Q: What does GGA-PBE give for PbRuO3 (Pm-3m)?
A: The ρ_calc is 9.353 g/cc, the avg. NN distance rNN is 2.157 angstrom, the unit cell dimension a is 3.984 angstrom and the mean bond length between the Pb site and its 12 nearest neighbours is 2.817 angstrom.

Q: What does GGA-PBE give for GaAlN2 (No. 156) (+1.2% biaxial strain in the (0001) plane)?
A: The unit cell dimension a is 3.204 angstrom, the lattice parameter c is 15.44 angstrom, the ρ_calc is 4.524 g/cc, the avg. NN distance rNN is 1.932 angstrom, the min. Ga–1NN distance is 1.966 angstrom and the maximum first-shell bond length around gallium is 1.985 angstrom.

Task: estimate the MACE-MPA-0 (machine-learned potential) result for MgGeNAs (No. 156).
Answer: elastic stiffness c44 23.03 GPa, ν (Hill average) 0.303, longitudinal sound speed in the polycrystalline material 5.522 km s⁻¹, polycrystalline shear wave velocity 2.935 km s⁻¹ and Debye temperature derived from elastic moduli 371.2 K

Task: estimate the B3LYP result for PSe (No. 164) (+2.25% uniaxial strain along [11-20]) (remark: doubtful: the step to a band edge, which was taken from another method's bands, may not hold here).
Answer: calculated Eg 0.5 eV

Task: estimate the r2SCAN+D3(BJ) result for AlB3N4 (No. 44) (at 6 GPa).
Answer: atomic volume 9 Å³/atom

Q: What does LDA give for MgZnSe2 (No. 156)?
A: The enthalpy of formation is -0.9 eV atom⁻¹.

Q: What does PET-MAD-S 1.6 (machine-learned potential) give for Al2PAs (No. 115) (-1.2% biaxial strain in the (001) plane)?
A: The atomic volume is 21 Å³/atom.

Task: estimate the GGA-PBE result for SnAg2In (No. 225) (at 12 GPa).
Answer: unit cell dimension a 6.765 angstrom, ρ_calc 9.637 g/cc and avg. NN distance rNN 2.929 angstrom

Task: estimate the r2SCAN+D3(BJ) result for NbMoS4 (P-3m1) (+0.8% biaxial strain in the (0001) plane).
Answer: atomic volume 19 Å³/atom

Q: What does LDA give for CdNiCl4 (C2/m) (+2.4% uniaxial strain along [010])?
A: The largest on-site spin moment is 1.378 Bohr magnetons, the E_strained − E_unstrained is 2.567 meV per atom and the uniaxial stress σ (positive in tension) is 1.672 GPa.

Q: What does GFN1-xTB (tight binding) give for B6N5P (No. 146)?
A: The lowest zone-centre optic mode frequency (negative when imaginary) is 364.9 1/cm.

Task: estimate the GGA-PBEsol result for PbSnF2Br2 (P4mm).
Answer: electron effective mass 0.41 m_0

Q: What does rVV10 give for ZnGe2SnO5 (P3m1)?
A: The bulk modulus B0 is 51 GPa.

Q: What does GGA-PBE give for L10 MgIn (remark: without LO-TO splitting)?
A: The highest Γ-point phonon frequency is 186 1/cm.

Q: What does PBE0@PBE give for a free-standing 2D crystal of AuCl (on the lattice of AuBr)?
A: The E_vac − E_CBM is 2.8 eV.

Task: estimate the GGA-PBEsol result for C (No. 69) (+2% uniaxial strain along [100], other dimensions held).
Answer: calculated Eg 0.0 eV
As measured, unstrained C (diamond II, Fd-3m) has a band gap of 5.47 eV.